When the Si-O bond-breaking step in the wet etch of Si(OSiH3)(CH3)2-OSiH3 (low-k organosilicate glass cluster model) by aqueous F⁻ with NH4⁺ (3 further explicit waters, etchant at 1 mol/L, its parts already together, associative path) is calculated with ωB97M-V/SMD//B3LYP-D4 (remark: this method missed its lab check), the electronic energy of the reactant complex relative to the separated reactants is -31.1 kJ/mol, the electronic energy of the first transition state relative to the separated reactants (Si-F forms) is -7.7 kJ/mol, the electronic energy of the intermediate relative to the separated reactants (adduct) is -17.5 kJ/mol, the electronic energy of the second transition state relative to the separated reactants (Si-O breaks) is 10.0 kJ/mol and the electronic energy of the product complex relative to the separated reactants is -8.5 kJ/mol.
We ran ωB97M-V/SMD//B3LYP-D4 on the aqueous-phase F⁻ attack that cleaves the Si–N bond of the SiN_x model cluster Si(NH2)3-NH2 (4 further explicit waters, etchant at 1 mol/L, associative path) (remark: this method missed its lab check) and found that its electronic energy of the reactant complex relative to the separated reactants is -44.9 kJ/mol, its electronic energy of the first transition state relative to the separated reactants (Si-F forms) is -13.7 kJ/mol, its electronic energy of the first intermediate relative to the separated reactants (adduct) is -29.3 kJ/mol, its electronic energy of the second transition state relative to the separated reactants (H transfer) is -18.1 kJ/mol, its electronic energy of the second intermediate relative to the separated reactants (adduct) is -43.8 kJ/mol and its electronic energy of the third intermediate relative to the separated reactants (adduct) is -43.8 kJ/mol.